Within HSE06, Mg2MnF6 [P42/mnm] is found to have a sizes of the largest moments within atomic spheres (Mn) of 4.26 μB.

Within r2SCAN, GaIr5Zr2 [Pbam, orthorhombic] is found to have a permittivity at 633 nm (ε1) of 17 and a permittivity at 633 nm (ε2) of 22.

Within r2SCAN, Co5Ti4Zn [P4/mmm, tetragonal] is found to have an elastic constant (C11) of 264 GPa, an elastic constant (C12) of 112 GPa, an elastic constant (C13) of 94.2 GPa, an elastic constant (C33) of 286 GPa, an elastic constant (C44) of 90.3 GPa and an elastic constant (C66) of 108 GPa.

Within r2SCAN, PdTiZn2 [F-43m, cubic] is found to have a volume of 14 Å³ per atom.

Ni4GaGe3 [Cm] was studied in r2SCAN, where its theoretical band gap equals 0.0 eV.

AuBa3Ca [Pm-3m, cubic] was studied in r2SCAN, where its mean Bader charge (Ba) equals 0.92 e, its mean Bader charge (Ca) equals -1.06 e and its mean Bader charge (Au) equals -1.70 e.

Within r2SCAN, Ni4GeSi [Pnma] is found to have a reflectance (450 nm) of 51 %, a reflectance (550 nm) of 55 %, a reflectance (633 nm) of 56 % and a reflectance (650 nm) of 57 %.

Within r²SCAN+rVV10 shifted to the HSE06 gap, C10H7FN2O2 [P21] is found to have a refractive index at 589 nm (at 25° from a) of 1.57, a refractive index at 589 nm (along b) of 1.97 and a refractive index at 589 nm (at 28° from c) of 2.48.